Computed values

r2SCAN+rVV10 predicts that the reaction O-[C3H9Si]* + Mn(iPr-amd)2 → O-Mn(iPr-amd)* + [C3H9Si]iPr-amd (Mn(iPr-amd)2 = bis(N,N'-diisopropylacetamidinato)manganese) at a full inhibitor layer of (dimethylamino)trimethylsilane (bound by SiMe3(NMe2) + H* → SiC3H9* + C2H7N; 2.8 per nm²) on amorphous SiO2 with 4.1 OH per nm² (1.45 nm² cell) (remark: not checked against measurements; a higher saddle may lie on the way; an unconfirmed saddle; one patch of a glass that a learned potential made; the slab has a lower form) has a transition-state energy (relative to the separated reactants) of 2.56 eV and an activation barrier (from the adsorbed state) of 3.42 eV.

transition-state theory on rev-vdW-DF2//r2SCAN+rVV10 gives the reaction [C2H5O]* + MoCl5 → Cl* + [C2H5O]MoCl4 at a full inhibitor layer of ethanol (bound by EtOH + OH* → C2H5O* + H2O; 3.4 per nm²), less one molecule per cell, on W native oxide, modeled as a-WO$_3$ with 4.1 OH/nm² (1.46 nm² supercell, gas pressure 10 Pa) (remark: not checked against measurements; a higher saddle may lie on the way; a lower path may exist; an unconfirmed saddle; one patch of a glass that a learned potential made; with estimated vibrations) a log10 of the rate constant of the reaction from the adsorbed state in s⁻¹ (400 °C) of -0.5.

transition-state theory on rev-vdW-DF2//r2SCAN+rVV10 gives the reaction [C2H5O]* + Mo(cht)(CO)3 → [C2H5O]Mo(cht)(CO)2* + CO (Mo(cht)(CO)3 = tricarbonyl(cycloheptatriene)molybdenum) at a full inhibitor layer of ethanol (bound by EtOH → C2H5O* + ½ H2; 6.7 per nm²) on bare W(110) slab (1.48 nm² supercell, gas pressure 10 Pa) (remark: not checked against measurements; from a constrained structure, not a true saddle; with estimated vibrations) a log10 of the rate constant of the reaction from the adsorbed state in s⁻¹ (250 °C) of -35.5.

rev-vdW-DF2//r2SCAN+rVV10 predicts that the reaction [C2H5O]* + Ru(tmm)(CO)3 → [C2H5O]Ru(tmm)(CO)2* + CO (Ru(tmm)(CO)3 = tricarbonyl(trimethylenemethane)ruthenium) at a full inhibitor layer of ethanol (bound by EtOH + OH* → C2H5O* + H2O; 4.5 per nm²), less one molecule per cell, on hydroxylated ZrO$_2$($\bar{1}$11) in the monoclinic phase, with 4.5 bridging OH/nm² (cell footprint 1.33 nm²) (remark: not checked against measurements) has a reaction energy (from the separated reactants to the adsorbed products) of 1.03 eV and a reaction energy (from the separated reactants to the separated products) of 1.08 eV.

rev-vdW-DF2//r2SCAN+rVV10 predicts that the reaction Ru(EtCp)2 → C14H17Ru* + H* (by C-H scission; Ru(EtCp)2 = bis(ethylcyclopentadienyl)ruthenium) at a full inhibitor layer of FC6H4NH2 (bound by FC6H4NH2 → C6H5NF* + ½ H2; 2.5 per nm²) on bare Ru(0001) slab (cell footprint 1.57 nm²) (remark: not checked against measurements) has a transition-state energy (relative to the separated reactants) of 0.69 eV, an activation barrier (from the adsorbed state) of 1.44 eV, a shift of the transition-state energy by the inhibitor (inhibited less uninhibited surface, each at its best site) of 2.52 eV and a reaction energy (from the separated reactants to the adsorbed products) of -0.14 eV.

transition-state theory on r2SCAN+rVV10 gives tetrakis(dimethylamido)hafnium adsorbed on a full inhibitor layer of butylphosphonic acid (bound by BuPO3H2 → PC4H10O3* + ½ H2; 5.4 per nm²), less one molecule per cell, on bare Co(0001) (1.47 nm² cell, gas at 10 Pa) (remark: not checked against measurements; with estimated vibrations) a log10 of the equilibrium fractional coverage by the intact molecule, ignoring reactions (250 °C) of -10.2.

transition-state theory on rev-vdW-DF2//r2SCAN+rVV10 predicts that the reaction Mo(C6H6)(C6H6·H)* + H2 → MoH(C6H6)(C6H6·H)* + H* (with that H on an atom that held the fragment) on amorphous Ta2O5 with 4.7 OH per nm², carrying the product of O-H* + Mo(C6H6)2 → O-Mo(C6H6)(C6H6·H)* (1.27 nm² cell, gas at 10 Pa) (remark: not checked against measurements; a by-product's leaving isn't counted; a lower path may exist; a product has no bond to the surface, and might desorb; one patch of a glass that a learned potential made; other bonds change too; the product can fall back, so it assumes a further step that takes 1 s; the slab has a lower form; with estimated vibrations) has a log10 of the net rate per site in s⁻¹, ignoring competing reactions (150 °C) of -11.9, a log10 of the net rate per site in s⁻¹, ignoring competing reactions (250 °C) of -11.2, a log10 of the net rate per site in s⁻¹, ignoring competing reactions (350 °C) of -11.1 and a log10 of the net rate per site in s⁻¹, ignoring competing reactions (450 °C) of -10.9.

r2SCAN+rVV10 predicts that GeCl4 adsorbed on amorphous HfO2 with 6.7 OH per nm² (1.19 nm² cell) (remark: one patch of a glass that a learned potential made) has a change in the cell's dipole moment on adsorption (positive if its positive end points outward) of -0.87 e Å, a zero-point correction to the adsorption energy of 0.06 eV and a harmonic entropy of adsorption (250 °C, 1 bar) of -188 J/(mol K).

transition-state theory on optB88-vdW//r2SCAN+rVV10 predicts that (cyclopentadienyl)indium adsorbed on a full inhibitor layer of butanethiol (bound by BuSH → C4H9S* + ½ H2; 5.9 per nm²), less one molecule per cell, on bare Mo(110) (1.54 nm² cell) (remark: not checked against measurements; with estimated vibrations) has a log10 of the rate constant of molecular desorption in s⁻¹ (150 °C) of 11.9 and a log10 of the rate constant of molecular desorption in s⁻¹ (250 °C) of 12.7.

transition-state theory on optB88-vdW//r2SCAN+rVV10 predicts that the reaction [C6H6N]* + NiCp2 → C5H5* + [C6H6N]Ni(C5H5) (NiCp2 = bis(cyclopentadienyl)nickel) at a full inhibitor layer of aniline (bound by aniline → C6H6N* + ½ H2; 5.4 per nm²), less one molecule per cell, on bare Cu(111) (1.48 nm² cell, gas at 10 Pa) (remark: not checked against measurements; a higher saddle may lie on the way; a lower path may exist; an inhibitor lifts off the surface, over an unknown barrier; from a constrained structure, not a true saddle; with estimated vibrations) has a log10 of the rate constant of the reaction from the adsorbed state in s⁻¹ (250 °C) of -18.0.

optB88-vdW//r2SCAN+rVV10 predicts that H2O adsorbed on a full inhibitor layer of butanoic acid (bound by nPrCOOH + NH2* → C4H7O2* + NH3; 4.3 per nm²) on amorphous Si3N4 with 4.3 NH2 and 4.3 NH per nm² (1.16 nm² cell) (remark: r2SCAN+rVV10 missed its lab check on layers' densities and losses; one patch of a glass that a learned potential made; the slab has a lower form) has a molecular adsorption energy (negative if bound) of -0.63 eV.

rev-vdW-DF2//r2SCAN+rVV10 predicts that the reaction TiBr4 → TiBr3* + Br* at a full inhibitor layer of butanethiol (bound by BuSH → C4H9S* + ½ H2; 5.6 per nm²), less one molecule per cell, on TiN(100) (clean surface) (cell footprint 1.78 nm²) (remark: not checked against measurements; other bonds change too; the inhibitors move aside, over an unknown barrier; the reference layer relaxed to a lower form) has a reaction energy (from the separated reactants to the adsorbed products) of -0.27 eV.

transition-state theory on rev-vdW-DF2//r2SCAN+rVV10 gives MoO2Cl2 adsorbed on a full inhibitor layer of (dimethylamino)trimethylsilane (bound by SiMe3(NMe2) → SiC5H14N* + ½ H2; 1.9 per nm²), less one molecule per cell, on bare Ir(111) slab (cell footprint 1.59 nm²) (remark: not checked against measurements; with estimated vibrations) a Arrhenius activation energy of molecular desorption (400 °C) of 1.97 eV, a log10 of the rate constant of molecular desorption in s⁻¹ (250 °C) of -1.0, a log10 of the rate constant of molecular desorption in s⁻¹ (400 °C) of 3.2 and a log10 of the rate constant of molecular desorption in s⁻¹ (550 °C) of 5.9.

transition-state theory on r2SCAN+rVV10 gives the reaction C4H9S* → C4H8 + SH* at a full inhibitor layer of butanethiol (bound by BuSH → C4H9S* + H*; 5.1 per nm²) on clean C54-TiSi$_2$(001) (cell footprint 1.57 nm²) (remark: this method missed its lab check on layers' densities and losses; the slab has a lower form; with estimated vibrations) a log10 of the rate constant of desorption of the gaseous product in s⁻¹ (250 °C) of 12.4.

transition-state theory on optB88-vdW//r2SCAN+rVV10 predicts that the reaction PH2(tBu) → PH2* + tBu* (PH2(tBu) = (tert-butyl)phosphine) on Ge(100) (2×1) reconstructed surface with every dimer atom capped by one H (1.28 nm² supercell, gas pressure 10 Pa) (remark: r2SCAN+rVV10 missed its lab check on sticking probabilities; a higher saddle may lie on the way; a lower path may exist; with estimated vibrations) has a log10 of the net rate per site in s⁻¹, ignoring competing reactions (150 °C) of -33.2, a log10 of the net rate per site in s⁻¹, ignoring competing reactions (250 °C) of -26.9, a log10 of the net rate per site in s⁻¹, ignoring competing reactions (350 °C) of -22.6 and a log10 of the net rate per site in s⁻¹, ignoring competing reactions (450 °C) of -19.9.

r2SCAN+rVV10 predicts that the reaction Ru(acac)3 → C15H20O6Ru* + H* (by C-H scission, on the surface's metal atoms; Ru(acac)3 = tris(acetylacetonato)ruthenium) on bare TaN(100), cubic phase, distorted (cell footprint 1.54 nm²) (remark: crowded by its periodic images; the ideal slab's distortion is peculiar to this cell) has a C-H distance at the transition state (a bond that the reaction breaks) of 1.71 Å and a lower bound on the transition state's imaginary frequency of 804 cm-1.